Computed values

[HSE] AgYSn₂ (space group P4/mmm, no. 123), cell parameters taken from MgYSn₂: lowest ω_opt(Γ) (< 0 if imaginary) = 58.53 cm^-1